With r2SCAN ΔSCF on r2SCAN+rVV10 geometries, we obtain for a C atom (bonded to 3 H and C; one of 2 alike) of intact adsorbed Hf(MeCp)2Me(OMe) on monoclinic ZrO2(-111) hydroxylated to 4.5 bridged OH groups/nm² (adsorbate coverage of 0.75 per nm²) (remark: not checked against measurements) a core-level C 1s binding-energy shift (relative to C bonded to 3 H and C in gaseous Hf(MeCp)2Me(OMe)) of -0.72 eV, an initial-state part of the C 1s shift (relative to C bonded to 3 H and C in gaseous Hf(MeCp)2Me(OMe)) of 0.42 eV and a final-state (screening) part of the C 1s shift (relative to C bonded to 3 H and C in gaseous Hf(MeCp)2Me(OMe)) of -1.14 eV.
With rev-vdW-DF2, we obtain for AlH(CH3)_ad on the RhAl(110) facet terminated by both Al and Rh and already bearing CH2CHCH2 at a surface density of 3.0 nm⁻² (surface cell area 1.01 nm²) a sum of net atomic Bader charges over the adsorbate of 0.78 e, a Δφ on adsorption of -0.17 eV and an ω_max of the adsorbate (harmonic) of 3001 cm-1.
Calculations on In-doped wurtzite Zn0.67Mg0.33O with In on 4.17% of cation sites and charge-compensating vacancies on 2.08% of cation sites (zero pressure, one Zn29Mg16In2O48 SQS) with GGA-PBEsol (remark: not checked against measurements) yield an a-axis length of 3.277 Å and a c of 5.124 Å.
With DD-PBE0 on HSE06 geometries, we obtain for Ca_Hf-Ti_Hf in m-HfO2 (charge -1, spin 1/2, about C1 symmetry, nucleus: Hf with 7 O at 2.02 to 2.28 Å, 2.15 Å from the atom with the most spin) (remark: this charge is never the stable one; the isotropic part lacks core polarization) a Hf-177 isotropic HFCC of -9.15 MHz and a dipolar ¹⁷⁷Hf hyperfine coupling constant T (A∥ = a_iso + 2T) of 1.00 MHz.